First-principles data

- Sb4PTe5, ultrathin sheet, middle impurity pair: GGA-PBE (remark: doubtful) vacuum work function 5.0 eV
- L12 FeNi3(111) surface (space group #221), d_slab = 8.0 Å: DFT-LDA vacuum work function 5.5 eV